Simulation summary

At the r2SCAN meta-GGA level, FePSc (P-62m) shows a modulus of elasticity in shear of 96 GPa and an E of 231 GPa.